Within rev-vdW-DF2, Hf2ZrS2Se4 (space group C2/m) (-2% biaxial strain in the (001) plane) is found to have an E_strained − E_unstrained of 4.884 meV atom⁻¹ and an avg. in-plane stress (+ = tension) of -1.689 GPa.

FrTl2NbS4 (space group I-42m) (-0.8% uniaxial strain along [110]) was studied in PBEsol, where its E_strained − E_unstrained equals -0.006 meV atom⁻¹ and its tension-positive uniaxial stress equals -0.006 GPa.

Within TM, ZnMoN2 (space group P63/mmc) (+0.75% biaxial strain in the (10-10) plane) is found to have an E_strained − E_unstrained of 1.683 meV atom⁻¹ and an avg. in-plane stress (+ = tension) of 3.812 GPa.

B1 ZnO (+1% uniaxial strain along [001], other dimensions held) was studied in PET-OMat-S (machine-learned potential), where its E_strained − E_unstrained equals 0.621 meV atom⁻¹ and its tension-positive uniaxial stress equals 1.926 GPa.

Within HSE06, Sr4Te3 (space group R-3m) (-2% uniaxial strain along [11-20]) is found to have an E_strained − E_unstrained of 2.001 meV atom⁻¹ and a tension-positive uniaxial stress of -0.795 GPa.

Within vdW-DF-C09, MgMoN2 (space group P63/mmc) (+2% uniaxial strain along [0001]) is found to have an E_strained − E_unstrained of 5.978 meV atom⁻¹ and a tension-positive uniaxial stress of 9.845 GPa.

Ca2VAsO7 (space group Cm) (+1% uniaxial strain along [100], other dimensions held) was studied in PET-MAD-S 1.6 (machine-learned potential), where its E_strained − E_unstrained equals 0.682 meV atom⁻¹ and its tension-positive uniaxial stress equals 1.482 GPa.

Within PBEsol, ordered In0.2Ga0.8P0.2As0.8 (space group R3m) (+1.5% biaxial strain in the (0001) plane) is found to have an E_strained − E_unstrained of 4.684 meV atom⁻¹ and an avg. in-plane stress (+ = tension) of 2.101 GPa.

SiO2 (space group I-42d) (+3% uniaxial strain along [110]) was studied in BKS (force field) (remark: doubtful), where its E_strained − E_unstrained equals 3.973 meV atom⁻¹ and its tension-positive uniaxial stress equals 2.618 GPa.

AuCu I (+2% uniaxial strain along [110], other dimensions held) was studied in EAM (force field), where its E_strained − E_unstrained equals 3.055 meV atom⁻¹ and its tension-positive uniaxial stress equals 3.365 GPa.

Nb3W2Mo (space group P2/m) (+1.5% uniaxial strain along [001]) was studied in PET-OMat-S (machine-learned potential), where its E_strained − E_unstrained equals 2.017 meV atom⁻¹ and its tension-positive uniaxial stress equals 2.454 GPa.

Li2AlIrO4 (space group P2/m) (+2% biaxial strain in the (100) plane) was studied in vdW-DF-cx, where its E_strained − E_unstrained equals 8.472 meV atom⁻¹ and its avg. in-plane stress (+ = tension) equals 7.311 GPa.

Within rigid-ion Morse (force field), cubic BaZrO3 (+2% uniaxial strain along [001], other dimensions held) is found to have an E_strained − E_unstrained of 6.364 meV atom⁻¹ and a tension-positive uniaxial stress of 6.608 GPa.

Within r2SCAN+SOC, InAl2NAs2 (space group Imm2) (-1.5% biaxial strain in the (100) plane) is found to have an E_strained − E_unstrained of 5.338 meV atom⁻¹ and an avg. in-plane stress (+ = tension) of -2.921 GPa.

Within r2SCAN+D3(BJ)-ATM, tetragonal BaO2 (space group I4/mmm) (-0.75% uniaxial strain along [001]) is found to have an E_strained − E_unstrained of 0.410 meV atom⁻¹ and a tension-positive uniaxial stress of -1.084 GPa.

Within r2SCAN, beta-Bi2Ti4O11 (+2% biaxial strain in the (001) plane) is found to have an E_strained − E_unstrained of 8.340 meV atom⁻¹ and an avg. in-plane stress (+ = tension) of 5.386 GPa.